DFT results

compound  space group  functional  energy of formation [eV/atom]
V₂Ir₃Zn  P4/mmm, tetragonal  r2SCAN  -0.51
Cd₃PI₂Br  Pm, monoclinic  r²SCAN+rVV10  -0.56
Pt₂IrTe₆  C2/m, monoclinic  r²SCAN+rVV10  -0.36
ScZn₂Sn  P4/mmm, tetragonal  r2SCAN  -0.38
LaYRhIr  F-43m  r2SCAN  -0.74
NaGa₂I₃  I4/mmm, tetragonal  r²SCAN+rVV10  -0.67
Cr₂Pt₈P  P4/mmm, tetragonal  r2SCAN  -0.39
NaGaNb(PO4)3  R3c  r2SCAN  -2.50
Mo₂Pt₉Cu  P4/mmm, tetragonal  r2SCAN  -0.22
Rb2BeGeSe4  Fddd  r²SCAN+rVV10  -0.98
Egyptian blue (calcium copper silicate)  -  r²SCAN+U  -2.90
MnVO₄·H₂O  C2/c, monoclinic  r²SCAN+U  -1.85
C₁₂H₁₄N₂  P2₁, monoclinic  r²SCAN+rVV10  -0.06
C10H8CdN6S2  Cmce  r²SCAN+rVV10  0.02
Ac2NiNpO8  P-1  r²SCAN+U  -2.80
Cr(SO₄)₂  R3, rhombohedral  r²SCAN+U  -1.52